BLYP run on HfW2Sn (P21/m) finished: calculated band gap = 0.0 eV